{"compound": "GaAsO4", "space_group": "P-42_1m", "system": "gap: HSE06, wavelength: 589, thickness: 500", "method": "an independent-particle absorption spectrum (r²SCAN+rVV10, shifted to HSE06's gap)", "Abbe number V_d": 32.7}
{"compound": "BDMAS (bis(dimethylamino)silane) at 100 °C", "method": "PySCF (B3LYP, small basis)", "oxide-surface transition-state energy [eV]": 0.39, "surface reaction energy on oxide [eV]": -0.64, "log10 hole-coating exposure (Pa·s)": 8.32, "log10 of the fractional coverage θ on the less reactive surface": -8.79}
{"compound": "cesium lead chloride (Cs2PbCl6)", "space_group": "Fm-3m", "method": "DFT-HSE06", "computed bandgap energy [eV]": 2.44}
{"compound": "intermetallic HoCuPb", "space_group": "P6_3mc", "method": "DFT-r2SCAN", "volume [Å3/atom]": 21.9}